DFT results

At the r2SCAN level, the point defect Sc_Zr in Ag1 F11 Fe1 Zr2 (space group C2/m, #12) (1/4 substitution) (remark: doubtful) shows a calculated largest spacing between adjacent energy levels near the Fermi level of 0.953 eV. At the PBEsol level, ScAg2CoF7 (space group Imma) (remark: not the ground state) shows a calculated largest spacing between adjacent energy levels near the Fermi level of 0.455 eV. According to HISS, the neutral point defect V_Te in a sheet of Ga2 Se1 Te1 (simulation box of 32 atoms) has a calculated largest spacing between adjacent energy levels near the Fermi level of 1.754 eV and a calculated HOMO-LUMO energy gap ΔEHL of 1.754 eV. According to CAM-B3LYP, a neutral S vacancy (site 1 of 2) in Ga8Te3Se3S2 (space group Cm) (32-atom cell) has a calculated largest spacing between adjacent energy levels near the Fermi level of 3.509 eV and a calculated HOMO-LUMO energy gap ΔEHL of 3.509 eV. According to HSE06, a neutral Al interstitial in GaAlS3 (space group R32) (70-atom cell) has a calculated largest spacing between adjacent energy levels near the Fermi level of 1.892 eV and a calculated HOMO-LUMO energy gap ΔEHL of 0.000 eV. At the DD-r²SCANH level, the neutral point defect Se_S (site 1 of 2) in S5 Se1 Zn6 (space group P31m, #157) (simulation box of 36 atoms) shows a calculated largest spacing between adjacent energy levels near the Fermi level of 3.728 eV and a calculated HOMO-LUMO energy gap ΔEHL of 3.728 eV. According to DD-r²SCANH, the point defect As_S (site 2 of 3) in Cu1 S7 Si1 Y3 (space group P6_3, #173) (1/14 substitution) has a calculated largest spacing between adjacent energy levels near the Fermi level of 1.286 eV, a calculated HOMO-LUMO energy gap ΔEHL of 0.895 eV, a total spin magnetic moment of the cell of 1 μ_B and a max. atomic spin moment ms of 0.283 μ_B. According to PBE0, the neutral point defect In_Ga (site 3 of 3) in As1 Ga1 In1 Sb1 (space group Pmm2, #25) (simulation box of 24 atoms) has a calculated largest spacing between adjacent energy levels near the Fermi level of 0.814 eV and a calculated HOMO-LUMO energy gap ΔEHL of 0.814 eV. At the DD-PBE0 level, the point defect Cr_Mn in Li1 Mn1 O4 (space group Cmcm, #63) (dopant: Cr, 16.7%) shows a calculated largest spacing between adjacent energy levels near the Fermi level of 3.592 eV, a calculated HOMO-LUMO energy gap ΔEHL of 3.592 eV, a total spin magnetic moment of the cell of 1 μ_B and a max. atomic spin moment ms of 0.568 μ_B. According to r²SCAN+D3(BJ)-ATM, a vanadium dopant on a Mg site in Al2 Mg1 O4 (space group Cmcm, #63) (1/10 substitution) (remark: doubtful) has a calculated largest spacing between adjacent energy levels near the Fermi level of 3.337 eV. According to HSE06, the neutral point defect V_Pb in Cd2 Pb1 S1 Te2 (space group P3m1, #156) (simulation box of 24 atoms) has a calculated largest spacing between adjacent energy levels near the Fermi level of 1.288 eV and a calculated HOMO-LUMO energy gap ΔEHL of 0.000 eV. According to PBEsol+D3(BJ), the point defect Br_O (site 1 of 6) in Bi2 O12 S3 (space group C2/c, #15) (1/24 substitution) has a calculated largest spacing between adjacent energy levels near the Fermi level of 1.795 eV and a calculated HOMO-LUMO energy gap ΔEHL of 0.641 eV. According to DD-RSH-CAM, Ge3 Si1 (space group C2, #5) has a calculated largest spacing between adjacent energy levels near the Fermi level of 0.938 eV and a calculated HOMO-LUMO energy gap ΔEHL of 0.938 eV. At the HSE06 level, the point defect Co_Cd in wurtz-stannite Cu2CdSiS4 (1/4 substitution) shows a calculated largest spacing between adjacent energy levels near the Fermi level of 2.268 eV, a calculated HOMO-LUMO energy gap ΔEHL of 2.268 eV, a total spin magnetic moment of the cell of 3 μ_B and a max. atomic spin moment ms of 2.592 μ_B. When undoped Cu2CdSiS4 (wurtz-stannite, Pmn21) is measured, the band gap is 2.45 eV (300 K, indirect). At the HSE06 level, F substituting for O (next to 1 Cu and 2 W) in CuGaW2O8 (space group C2/c) (1 in 32) (remark: doubtful) shows a calculated largest spacing between adjacent energy levels near the Fermi level of 0.980 eV. According to DD-RSH-CAM, the point defect Ti_Ta (site 1 of 2) in Nb1 O10 Ta2 V1 (space group Amm2, #38) (1/4 substitution) has a calculated largest spacing between adjacent energy levels near the Fermi level of 2.450 eV, a calculated HOMO-LUMO energy gap ΔEHL of 0.000 eV, a total spin magnetic moment of the cell of 1 μ_B and a max. atomic spin moment ms of 0.401 μ_B.